DFT results

With HSE06 on r2SCAN geometries, we obtain for an O atom (bonded to 1 Ga and 2 Zn; 3.57 Å from the defect) at an O vacancy (charge 0; the missing O was bonded to 2 In and 1 Zn; nearest metals Zn at 1.7 Å, In at 1.9 Å, In at 2.4 Å, Zn at 2.9 Å and Zn at 3.1 Å) in InGaZnO4 quenched into the amorphous state at 270 K ps⁻¹ (remark: such values missed their lab check; a learned potential made the glass) a ¹⁷O quadrupole coupling constant (C_Q) of 5.36 MHz.